{"formula": "Ta2Ni", "sg": "Fm-3m", "case": "+1.6% uniaxial strain along [001]", "xc": "EAM (force field)", "energy relative to the unstrained cell [meV/atom]": -0.174, "uniaxial stress, positive in tension [GPa]": -0.277}
{"formula": "CaCu5-type Cu5Y", "sg": "P6/mmm", "case": "-1% biaxial strain in the (0001) plane", "xc": "PET-OMat-S (machine-learned potential)", "energy relative to the unstrained cell [meV/atom]": 1.648, "mean in-plane stress, positive in tension [GPa]": -1.829}
{"formula": "Zn2Hg2Cd3Te7", "sg": "R3m", "case": "+0.75% biaxial strain in the (0001) plane", "xc": "DFT-PBE", "energy relative to the unstrained cell [meV/atom]": 0.686, "mean in-plane stress, positive in tension [GPa]": 0.498}
{"formula": "AgNO2", "sg": "Imm2", "case": "-1.2% uniaxial strain along [100]", "xc": "PET-MAD-S 1.6+D3(BJ) (machine-learned potential)", "energy relative to the unstrained cell [meV/atom]": 0.053, "uniaxial stress, positive in tension [GPa]": -0.135}
{"formula": "niobium tetrabromide", "sg": "C2/m", "case": "+3% biaxial strain in the (100) plane", "xc": "DFT (LDA)", "energy relative to the unstrained cell [meV/atom]": 7.481, "mean in-plane stress, positive in tension [GPa]": 1.445}
{"formula": "Ti2HfBa3O9", "sg": "Pmm2", "case": "+2.4% biaxial strain in the (100) plane", "xc": "PET-OMat-S (machine-learned potential)", "energy relative to the unstrained cell [meV/atom]": 10.88, "mean in-plane stress, positive in tension [GPa]": 4.765}
{"formula": "Mo2W2S7Se", "sg": "P3m1", "case": "+2% biaxial strain in the (0001) plane", "xc": "PBE+D3(BJ)", "energy relative to the unstrained cell [meV/atom]": 11.65, "mean in-plane stress, positive in tension [GPa]": 5.291}
{"formula": "hafnium orthosilicate", "sg": "Cmmm", "case": "-1% biaxial strain in the (001) plane", "xc": "DFT-PBE", "energy relative to the unstrained cell [meV/atom]": 3.159, "mean in-plane stress, positive in tension [GPa]": -4.614}
{"formula": "Ta2O5", "sg": "Pmmn", "case": "-2% biaxial strain in the (100) plane", "xc": "DFT-PBE", "energy relative to the unstrained cell [meV/atom]": 15.02, "mean in-plane stress, positive in tension [GPa]": -9.060}
{"formula": "ZrHfS2Se2", "sg": "Pm", "case": "+2.4% uniaxial strain along [010], other dimensions held", "xc": "PET-OMat-S+D3(BJ) (machine-learned potential)", "energy relative to the unstrained cell [meV/atom]": 5.062, "uniaxial stress, positive in tension [GPa]": 2.838}
{"formula": "SiGe", "sg": "Pmma", "case": "-2.4% uniaxial strain along [001]", "xc": "GFN1-xTB (tight binding)", "energy relative to the unstrained cell [meV/atom]": 3.076, "uniaxial stress, positive in tension [GPa]": -1.734}
{"formula": "ZnHgSeTe", "sg": "R3m", "case": "-2% biaxial strain in the (10-10) plane", "xc": "Stillinger-Weber (force field)", "energy relative to the unstrained cell [meV/atom]": 5.831, "mean in-plane stress, positive in tension [GPa]": -1.733}
{"formula": "ZnMg3O4", "sg": "C2/m", "case": "-2.4% biaxial strain in the (001) plane", "xc": "rigid-ion Morse (force field)", "energy relative to the unstrained cell [meV/atom]": 12.56, "mean in-plane stress, positive in tension [GPa]": -9.323}
{"formula": "zinc-blende cadmium(II) oxide", "case": "-1.5% biaxial strain in the (001) plane", "xc": "DFT (LDA)", "energy relative to the unstrained cell [meV/atom]": 0.753, "mean in-plane stress, positive in tension [GPa]": -0.542}
{"formula": "silver(I) selenide", "sg": "Fm-3m", "case": "-2.4% biaxial strain in the (001) plane", "xc": "DFT-PBEsol", "energy relative to the unstrained cell [meV/atom]": 1.166, "mean in-plane stress, positive in tension [GPa]": -0.371}
{"formula": "HfZrTi2O8", "sg": "C222", "case": "-0.8% uniaxial strain along [001]", "xc": "MACE-MPA-0 (machine-learned potential)", "energy relative to the unstrained cell [meV/atom]": 0.399, "uniaxial stress, positive in tension [GPa]": -1.206}
{"formula": "MoZrN2", "sg": "P-6m2", "case": "+3% shear strain between [1-100] and [11-20]", "xc": "PET-MAD-S 1.6 (machine-learned potential)", "energy relative to the unstrained cell [meV/atom]": 3.800, "shear stress [GPa]": 3.808}
{"formula": "IGZO", "sg": "R3m", "case": "-0.75% uniaxial strain along [1-100]", "xc": "DFT-PBE", "energy relative to the unstrained cell [meV/atom]": 0.347, "uniaxial stress, positive in tension [GPa]": -1.111}
{"formula": "shandite (Pb2Ni3S2)", "case": "+2% biaxial strain in the (0001) plane", "xc": "vdW-DF2", "energy relative to the unstrained cell [meV/atom]": 3.174, "mean in-plane stress, positive in tension [GPa]": 1.418}
{"formula": "zinc-blende cadmium sulphide", "sg": "F-43m", "case": "+2% uniaxial strain along [001]", "xc": "Stillinger-Weber (force field)", "energy relative to the unstrained cell [meV/atom]": 2.720, "uniaxial stress, positive in tension [GPa]": 1.762}
{"formula": "ZnCa2N2", "sg": "I4/mmm", "case": "-2.4% uniaxial strain along [110]", "xc": "PET-MAD-S 1.6 (machine-learned potential)", "energy relative to the unstrained cell [meV/atom]": 4.322, "uniaxial stress, positive in tension [GPa]": -3.745}
{"formula": "SnGe6Si3", "sg": "Cm", "case": "+1.2% uniaxial strain along [100]", "xc": "DFT-PBEsol", "energy relative to the unstrained cell [meV/atom]": 1.395, "uniaxial stress, positive in tension [GPa]": 1.617}
{"formula": "B3NP2", "sg": "Imm2", "case": "+1% biaxial strain in the (100) plane", "xc": "PET-OMAD-S (machine-learned potential)", "energy relative to the unstrained cell [meV/atom]": 3.119, "mean in-plane stress, positive in tension [GPa]": 5.212}
{"formula": "LaRhGe3", "sg": "I4mm", "case": "+2.4% biaxial strain in the (110) plane", "xc": "MACE-MPA-0 (machine-learned potential)", "energy relative to the unstrained cell [meV/atom]": 11.18, "mean in-plane stress, positive in tension [GPa]": 3.616}
{"formula": "Zn4CuMn3", "sg": "Im-3m", "case": "-2% biaxial strain in the (111) plane", "xc": "SevenNet-0 (machine-learned potential)", "energy relative to the unstrained cell [meV/atom]": 5.151, "mean in-plane stress, positive in tension [GPa]": -2.909}
{"formula": "HZO", "sg": "P-4m2", "case": "+1.5% biaxial strain in the (001) plane", "xc": "DFT-PBE", "energy relative to the unstrained cell [meV/atom]": 8.666, "mean in-plane stress, positive in tension [GPa]": 8.016}
{"formula": "yttrium zirconate", "sg": "Fd-3m", "case": "-2.4% biaxial strain in the (001) plane", "xc": "r2SCAN+rVV10", "energy relative to the unstrained cell [meV/atom]": 17.11, "mean in-plane stress, positive in tension [GPa]": -9.122}
{"formula": "L10 NiFe", "sg": "P4/mmm", "case": "+0.75% biaxial strain in the (001) plane", "xc": "PET-OMat-S (machine-learned potential)", "energy relative to the unstrained cell [meV/atom]": 0.803, "mean in-plane stress, positive in tension [GPa]": 1.505}
{"formula": "t-zirconium dioxide", "case": "+1% biaxial strain in the (001) plane", "xc": "rigid-ion Morse (force field)", "remark": "doubtful", "energy relative to the unstrained cell [meV/atom]": 5.032, "mean in-plane stress, positive in tension [GPa]": 7.196}
{"formula": "titanium aluminide", "sg": "P-6m2", "case": "+2% biaxial strain in the (0001) plane", "xc": "PET-OMat-S (machine-learned potential)", "energy relative to the unstrained cell [meV/atom]": 7.126, "mean in-plane stress, positive in tension [GPa]": 3.024}
{"formula": "W2NbTa", "sg": "P2/m", "case": "-1.5% uniaxial strain along [010]", "xc": "MACE-MPA-0 (machine-learned potential)", "energy relative to the unstrained cell [meV/atom]": 2.877, "uniaxial stress, positive in tension [GPa]": -3.579}
{"formula": "GaScB2N4", "sg": "Amm2", "case": "-0.5% uniaxial strain along [010]", "xc": "AM05", "energy relative to the unstrained cell [meV/atom]": 0.282, "uniaxial stress, positive in tension [GPa]": -1.824}